Computed values

According to r2SCAN meta-GGA, CoCu2 intermetallic (I4/mmm) (remark: doubtful: the run may have ended in a false, metastable or unconverged electronic or spin state) has a N(E) within ~0.2 eV of E_F of 0.655 states/eV per atom, a Fermi-surface average of v_F of 4.180 10⁵ m/s, a spin polarisation in the vicinity of the Fermi level of -58.97 % and a maximum local spin moment of 1.856 Bohr magnetons.
According to LAK, CoRh intermetallic (P-6m2) has a N(E) within ~0.2 eV of E_F of 0.717 states/eV per atom, a Fermi-surface average of v_F of 4.725 10⁵ m/s, a spin polarisation in the vicinity of the Fermi level of -50.27 % and a maximum local spin moment of 2.171 Bohr magnetons.
At the optB88-vdW level, Pd3Co3Si2Ge (Pm) shows a N(E) within ~0.2 eV of E_F of 0.801 states/eV per atom, a spin polarisation in the vicinity of the Fermi level of -42.20 % and a maximum local spin moment of 0.958 Bohr magnetons.
According to SCAN, HfMoTiN3 (P3m1) has a N(E) within ~0.2 eV of E_F of 0.485 states/eV per atom.
At the PBE+U level, lithium nickel copper oxide (Li2NiCuO4) (I-4m2) shows a N(E) within ~0.2 eV of E_F of 0.273 states/eV per atom.
At the DFT (PBEsol) level, Pb2TiNbO6 (P4/mmm) shows a N(E) within ~0.2 eV of E_F of 0.239 states/eV per atom.
According to r2SCAN meta-GGA, iron cobalt boride (FeCoB2) (Amm2) (+4.5% shear deformation between [001] and [100]) has a N(E) within ~0.2 eV of E_F of 0.526 states/eV per atom, a Fermi-surface average of v_F of 2.363 10⁵ m/s, a spin polarisation in the vicinity of the Fermi level of -29.61 % and a maximum local spin moment of 1.536 Bohr magnetons.
According to optB86b-vdW, Al4As3N (P-43m) (remark: doubtful) has a N(E) within ~0.2 eV of E_F of 0.034 states/eV per atom.
According to DFT (PBE), ordered Hf0.5Zr0.5 (P-6m2) (under 1.5 GPa pressure) has a N(E) within ~0.2 eV of E_F of 0.902 states/eV per atom and a Fermi-surface average of v_F of 3.100 10⁵ m/s.
According to rSCAN, niobium titanium nitride (Nb2Ti3N5) (I4/mmm) (+3% [100] uniaxial strain) has a N(E) within ~0.2 eV of E_F of 0.454 states/eV per atom.
According to optB88-vdW, Fe3CoPtNi intermetallic (P4mm) has a N(E) within ~0.2 eV of E_F of 1.028 states/eV per atom, a spin polarisation in the vicinity of the Fermi level of -69.36 % and a maximum local spin moment of 2.863 Bohr magnetons.
According to LAK, Ir3Te5Se (Cm) (+0.8% biaxial strain in the (010) plane) has a N(E) within ~0.2 eV of E_F of 0.189 states/eV per atom, a strain energy of 1.654 meV atom⁻¹ and an average in-plane stress (tensile positive) of 1.367 GPa.
According to rev-vdW-DF2, Tl4C2Ge (R3m) has a N(E) within ~0.2 eV of E_F of 0.390 states/eV per atom.
At the DFT (PBE) level, VTaO4 (Cmmm) shows a N(E) within ~0.2 eV of E_F of 0.515 states/eV per atom, a spin polarisation in the vicinity of the Fermi level of 94.56 %, a maximum local spin moment of 1.755 Bohr magnetons and an E − E(Cmc21) of -146.8 meV atom⁻¹.
According to DFT (PBEsol), Ti2HfCN2 (Imm2) (-0.5% [100] uniaxial strain) has a N(E) within ~0.2 eV of E_F of 0.359 states/eV per atom, a strain energy of 0.388 meV atom⁻¹ and a uniaxial tensile stress (negative in compression) of -2.307 GPa.
According to DFT-LDA, ZrWS4 (P-6m2) (-1% biaxial strain in the (0001) plane) (remark: doubtful: the average over energy may be far from the value at the Fermi level itself, and can even change the other way) has a N(E) within ~0.2 eV of E_F of 0.194 states/eV per atom.